{"formula": "NpSi", "sg": "Cmcm, no. 63", "xc": "r2SCAN", "ρλ product along the least favorable axis [×10⁻¹⁶ Ω m²]": 34.8}
{"formula": "Cs4AuBrF2", "sg": "I4/mmm, no. 139", "xc": "r2SCAN+rVV10 shifted to the HSE06 gap", "refractive index perpendicular to the c axis at 589 nm": 1.82, "index of refraction for c-polarized light (589 nm)": 1.84}